## stannite CuZn$_{2}$InS$_{4}$, +2.4% [110] uniaxial strain, lateral dimensions fixed
PET-MAD-S 1.6 (machine-learned potential) results
remark: without LO-TO splitting
maximum zone-center phonon frequency (no LO-TO splitting): 318 cm⁻¹

## Mn5Ga (Cmmm)
DFT-PBEsol results
remark: without LO-TO splitting
maximum zone-center phonon frequency (no LO-TO splitting): 320 cm⁻¹

## Mn$_{3}$Ge (P6$_{3}$/mmc)
DFT-r2SCAN results
remark: doubtful; without LO-TO splitting
maximum zone-center phonon frequency (no LO-TO splitting): 274 cm⁻¹

## Ga$_{2}$BP$_{3}$ (P3m1)
DFT-PBEsol results
remark: without LO-TO splitting
maximum zone-center phonon frequency (no LO-TO splitting): 718 cm⁻¹